Relaxed structures from a DFT study of these cases:
- solid Y(C13H28N3)(C5H5)2 (C13H28N3 has SMILES CC(C)N=C([N-]C(C)C)N(C(C)C)C(C)C); molecular crystal
- gaseous Y(C13H28N3)(C5H5)2 (C13H28N3 has SMILES CC(C)N=C([N-]C(C)C)N(C(C)C)C(C)C)

They can include metastable forms, forms that only their symmetry keeps from distorting, and reference structures, such as a clean host or a free molecule. Many lattices were held, and may come from another functional.

The crystal (Y(C13H28N3)(C5H5)2), relaxed in rev-vdW-DF2 with the lattice free:
{"group": "P2_1/c", "cell": {"a": 8.765, "b": 29.647, "c": 10.459, "beta": 123.95}, "sites": [["C", "4e", 0.0255, 0.6644, 0.8583], ["C", "4e", 0.0394, 0.6315, 0.5292], ["C", "4e", 0.0664, 0.092, 0.6378], ["C", "4e", 0.071, 0.6069, 0.2866], ["C", "4e", 0.0873, 0.6214, 0.9305], ["C", "4e", 0.1234, 0.5855, 0.5375], ["C", "4e", 0.1664, 0.1612, 0.7558], ["C", "4e", 0.1938, 0.0554, 0.3212], ["C", "4e", 0.2002, 0.0032, 0.9369], ["C", "4e", 0.2033, 0.2192, 0.3533], ["C", "4e", 0.2039, 0.2401, 0.4762], ["C", "4e", 0.2236, 0.1167, 0.7527], ["C", "4e", 0.2438, 0.0225, 0.4523], ["C", "4e", 0.2829, 0.5424, 0.4347], ["C", "4e", 0.287, 0.5767, 0.7029], ["C", "4e", 0.292, 0.7115, 0.4189], ["C", "4e", 0.3125, 0.5427, 0.3039], ["C", "4e", 0.3137, 0.6641, 0.3719], ["C", "4e", 0.356, 0.1896, 0.4185], ["C", "4e", 0.3583, 0.2236, 0.6172], ["C", "4e", 0.3662, 0.0693, 0.3273], ["C", "4e", 0.4299, 0.6673, 0.3043], ["C", "4e", 0.4514, 0.1921, 0.5818], ["H", "4e", 0.0149, 0.1311, 0.8981], ["H", "4e", 0.017, 0.5597, 0.5099], ["H", "4e", 0.0646, 0.0568, 0.6075], ["H", "4e", 0.0739, 0.1403, 0.0891], ["H", "4e", 0.0769, 0.012, 0.8236], ["H", "4e", 0.1023, 0.0376, 0.2113], ["H", "4e", 0.1026, 0.2247, 0.2307], ["H", "4e", 0.1054, 0.2348, 0.9643], ["H", "4e", 0.1113, 0.6941, 0.8837], ["H", "4e", 0.1199, 0.0112, 0.4458], ["H", "4e", 0.1447, 0.6582, 0.5722], ["H", "4e", 0.1641, 0.0037, 0.0222], ["H", "4e", 0.1801, 0.5432, 0.1905], ["H", "4e", 0.2155, 0.7107, 0.474], ["H", "4e", 0.217, 0.7335, 0.3165], ["H", "4e", 0.2274, 0.6128, 0.0232], ["H", "4e", 0.2431, 0.5814, 0.7823], ["H", "4e", 0.2533, 0.1883, 0.8324], ["H", "4e", 0.3017, 0.0302, 0.9685], ["H", "4e", 0.3143, 0.5075, 0.9472], ["H", "4e", 0.3295, 0.0917, 0.2301], ["H", "4e", 0.3356, 0.039, 0.5651], ["H", "4e", 0.3426, 0.5423, 0.7195], ["H", "4e", 0.3617, 0.6892, 0.2014], ["H", "4e", 0.3631, 0.1035, 0.8275], ["H", "4e", 0.3854, 0.6424, 0.4757], ["H", "4e", 0.3868, 0.512, 0.31], ["H", "4e", 0.3933, 0.5721, 0.311], ["H", "4e", 0.3937, 0.1688, 0.3546], ["H", "4e", 0.3987, 0.2338, 0.7321], ["H", "4e", 0.3989, 0.6009, 0.7347], ["H", "4e", 0.4207, 0.5445, 0.5446], ["H", "4e", 0.4224, 0.6741, 0.835], ["H", "4e", 0.4274, 0.7271, 0.4993], ["H", "4e", 0.434, 0.1819, 0.1114], ["H", "4e", 0.4369, 0.0395, 0.321], ["H", "4e", 0.4501, 0.6339, 0.2698], ["H", "4e", 0.4636, 0.0874, 0.4357], ["N", "4e", 0.1001, 0.0948, 0.3285], ["N", "4e", 0.1348, 0.6443, 0.2602], ["N", "4e", 0.1803, 0.5828, 0.429], ["Y", "4e", 0.1289, 0.1542, 0.4864]]}

A free molecule (23 C, 38 H, 3 N and 1 Y atoms), relaxed in rev-vdW-DF2:
65
pbc="F F F"
H -0.448 3.018 0.957
H 0.785 3.579 2.111
H 0.37 1.849 2.026
H 2.941 1.656 1.882
H 3.216 3.392 1.614
H 3.797 2.214 0.42
H 1.35 -0.733 -2.117
H 0.969 0.624 -3.21
H 2.572 -0.151 -3.275
H 1.864 2.938 -2.776
H 3.259 3.161 -1.684
H 3.435 2.169 -3.144
H -1.103 0.775 -3.204
H -2.351 2.049 -3.212
H -2.722 0.437 -2.545
H -3.478 1.509 -0.377
H -3.13 3.105 -1.091
H -2.428 2.655 0.486
H 1.751 -0.123 2.948
H 3.13 -1.251 2.823
H 1.458 -1.875 2.809
H 1.965 -3.081 0.578
H 3.626 -2.437 0.669
H 2.638 -2.15 -0.787
H 1.664 3.515 -0.203
H 3.222 0.722 -1.135
H -0.715 2.457 -1.375
H 2.74 -0.11 0.65
H -1.289 -1.66 -2.797
H -3.734 -2.229 -1.79
H 0.516 -3.19 -1.515
H -3.427 -4.117 0.111
H -0.802 -4.707 0.293
H -4.416 -0.323 1.515
H -3.945 -2.887 2.205
H -2.307 1.158 2.334
H -1.549 -2.999 3.439
H -0.547 -0.488 3.531
N 1.306 1.492 -0.558
N -0.925 0.576 -0.475
N 0.718 -0.654 0.48
C 0.51 2.763 1.426
C 2.973 2.441 1.113
C 1.762 0.164 -2.601
C 2.742 2.44 -2.332
C -1.938 1.207 -2.635
C -2.696 2.275 -0.51
C 2.106 -1.049 2.471
C 2.607 -2.225 0.31
C 1.619 2.582 0.392
C 2.309 1.172 -1.589
C -1.489 1.677 -1.244
C 2.069 -0.934 0.942
C 0.378 0.47 -0.172
C -1.505 -2.373 -2.005
C -2.789 -2.667 -1.47
C -0.555 -3.176 -1.329
C -2.629 -3.661 -0.47
C -1.247 -3.968 -0.373
C -3.524 -0.698 2.016
C -3.277 -2.047 2.38
C -2.42 0.084 2.456
C -2.015 -2.105 3.026
C -1.491 -0.783 3.08
Y -1.477 -1.47 0.504

A free molecule (23 C, 38 H, 3 N and 1 Y atoms), relaxed in rev-vdW-DF2:
65
pbc="F F F"
H 2.479 -2.1 3.165
H 3.221 -3.24 2.015
H 1.45 -3.061 2.079
H 1.243 -2.458 -0.404
H 2.96 -2.924 -0.405
H 2.462 -1.376 -1.125
H 0.28 2.097 1.551
H 0.224 1.3 3.146
H 1.277 2.719 2.889
H 2.144 -0.019 4.027
H 3.681 -0.129 3.12
H 3.166 1.426 3.797
H -1.985 0.298 2.804
H -2.509 -1.303 3.393
H -3.133 -0.672 1.845
H -1.656 -3.421 2.296
H -0.616 -3.327 0.847
H -2.331 -2.855 0.745
H 2.097 -0.117 -2.847
H 3.044 1.39 -2.99
H 1.28 1.412 -3.245
H 1.121 3.266 -1.563
H 2.876 3.199 -1.261
H 1.73 3.065 0.098
H 3.499 -0.992 1.079
H 2.755 1.449 1.402
H -0.2 -1.402 2.43
H 2.705 0.817 -0.588
H -2.248 2.174 1.308
H -4.407 0.88 0.326
H -1.105 3.541 -0.71
H -4.583 1.433 -2.306
H -2.543 3.078 -2.955
H -3.932 -1.722 -2.491
H -3.189 0.167 -4.272
H -1.694 -2.962 -1.616
H -0.504 0.098 -4.494
H 0.42 -1.833 -2.84
N 1.533 -0.308 1.33
N -0.726 -0.631 0.561
N 0.604 0.693 -0.712
C 2.403 -2.514 2.153
C 2.27 -2.074 -0.3
C 0.884 1.804 2.421
C 2.805 0.503 3.317
C -2.242 -0.726 2.494
C -1.437 -2.833 1.39
C 2.089 0.963 -2.645
C 1.902 2.788 -0.95
C 2.476 -1.424 1.071
C 2.043 0.879 2.042
C -1.075 -1.389 1.755
C 1.868 1.265 -1.157
C 0.483 -0.08 0.381
C -2.589 2.192 0.275
C -3.719 1.504 -0.244
C -1.987 2.908 -0.788
C -3.816 1.799 -1.627
C -2.739 2.66 -1.969
C -2.91 -1.489 -2.789
C -2.521 -0.498 -3.729
C -1.735 -2.145 -2.333
C -1.108 -0.532 -3.842
C -0.622 -1.551 -2.978
Y -1.613 0.337 -1.376

A free molecule (23 C, 38 H, 3 N and 1 Y atoms), relaxed in rev-vdW-DF2:
65
pbc="F F F"
H -1.166 -2.017 3.92
H -2.75 -2.547 3.299
H -2.261 -0.838 3.166
H -2.591 -0.783 0.629
H -3.283 -2.395 0.924
H -2.05 -2.175 -0.34
H 2.439 -0.544 0.799
H 2.291 -0.342 2.563
H 3.352 -1.613 1.893
H 1.096 -2.001 3.984
H 0.453 -3.518 3.288
H 2.204 -3.245 3.346
H 1.678 2.044 2.271
H 0.523 2.854 3.367
H 0.578 3.297 1.64
H -1.953 2.356 3.208
H -2.57 1.207 1.99
H -1.953 2.798 1.478
H -1.477 -2.212 -2.403
H -0.23 -3.331 -3.014
H -0.125 -1.588 -3.379
H 2.25 -1.663 -2.464
H 2.062 -3.384 -2.034
H 2.565 -2.203 -0.797
H -1.05 -3.234 1.658
H 1.436 -2.892 1.067
H -0.272 0.556 2.759
H 0.119 -2.835 -0.579
H 3.182 0.476 -1.154
H 2.598 2.809 0.062
H 2.407 0.66 -3.734
H 1.446 4.439 -1.765
H 1.337 3.105 -4.11
H -2.223 3.846 -1.03
H -1.178 3.833 -3.515
H -3.104 1.353 -0.483
H -1.41 1.334 -4.51
H -2.612 -0.197 -2.631
N -0.034 -1.401 1.511
N -0.185 0.861 0.694
N 0.23 -0.746 -0.846
C -1.895 -1.875 3.114
C -2.358 -1.859 0.664
C 2.397 -1.084 1.755
C 1.233 -2.75 3.188
C 0.661 2.456 2.349
C -1.799 1.968 2.188
C -0.402 -2.324 -2.604
C 1.918 -2.353 -1.673
C -1.294 -2.153 1.726
C 1.24 -2.085 1.809
C -0.39 1.384 2.037
C 0.439 -2.098 -1.341
C 0.002 -0.442 0.443
C 2.707 1.338 -1.617
C 2.396 2.563 -0.978
C 2.292 1.432 -2.974
C 1.786 3.418 -1.938
C 1.734 2.72 -3.173
C -2.154 2.982 -1.691
C -1.609 2.977 -3
C -2.624 1.671 -1.405
C -1.724 1.661 -3.519
C -2.36 0.857 -2.533
Y 0.037 1.474 -1.554
